Computed values

crystal, system, functional, remark, initial-state chemical shift of the O 1s binding energy from its mean in the defect-free film [eV], "O 1s binding energy shift in the initial-state approximation, relative to the same atom without the defect [eV]"
amorphous gallium-zinc oxide (1:2 Ga:Zn), "O atom (bonded to 1 Ga and 2 Zn; 3.20 Å from the defect) at an O vacancy with one H 4.0 Å away (charge -1; as H on metal; the missing O was bonded to 1 Ga and 2 Zn; the metals nearest to the vacant site are Zn at 1.4 Å, Zn at 1.7 Å, Ga at 2.1 Å, Ga at 3.1 Å and Zn at 3.2 Å)", r2SCAN, "not checked against measurements; a learned potential made the glass; metals trap two of the electrons, and in HSE06 such forms are almost never as stable as charge +1; without the cell's charged background, about 0.2 eV higher per unit of positive charge; with the core hole its sign may differ", -0.12, 0.02
amorphous indium-zinc oxide (1:1 In:Zn), "O atom (bonded to 2 In and 2 Zn; 3.20 Å from the defect) at an O vacancy with one H 4.6 Å away (charge -1; as H on metal; the missing O was bonded to 3 In and 1 Zn; the metals nearest to the vacant site are In at 1.7 Å, In at 2.3 Å, In at 2.5 Å, In at 2.5 Å and Zn at 3.5 Å)", r2SCAN, "not checked against measurements; a learned potential made the glass; it may ionize in a larger cell; metals trap two of the electrons, and in HSE06 such forms are almost never as stable as charge +1; without the cell's charged background, about 0.2 eV higher per unit of positive charge; with the core hole its sign may differ", -0.22, -0.23